Computed values

[r²SCAN on HSE06 geometries] diamond cubic Si in Fd-3m, Mn on Si's site, charge -2, spin 5/2, about Td symmetry, nucleus: Si with 4 Si at 2.34 to 2.36 Å, 5.96 Å from the atom with the most spin, mean of 12 alike (remark: the isotropic part lacks core polarization): isotropic part of the ²⁹Si hyperfine tensor = -3.83 MHz, ²⁹Si anisotropic HFCC A_aniso (A∥ = A_iso + 2A_aniso) = -0.34 MHz